First-principles data

Compound; Symmetry; Case; Theory; Result
rhombohedral manganese fluorosilicate; R-3; (01-12) facet, terminated by F over 2 F, from the bulk band edges; hybrid DFT (HSE06); VBM depth below vacuum 9.24 eV
clinopyroxene zinc metasilicate; C2/c; point defect Oᵢ, in the growth regime where the defect forms most readily; r²SCAN with HSE06 band edges; "formation energy at the VBM for charge state +1 1.94 eV; formation energy at the VBM for charge state 0 3.14 eV; formation energy at the VBM for charge state -1 5.60 eV; formation energy at the VBM for charge state -2 8.60 eV"
tetragonal Sr₂Cu₂CoO₂Se₂; I4/mmm; (103) facet, terminated by SrCu over OSe₂, from the bulk band edges; DFT (r2SCAN); VBM depth below vacuum 3.23 eV
rhombohedral Ba₂MgB₆O₁₂; R-3; point defect Oᵢ, in the growth regime where the defect forms most readily; r²SCAN with HSE06 band edges; formation energy for EF in the middle of the band gap 0.82 eV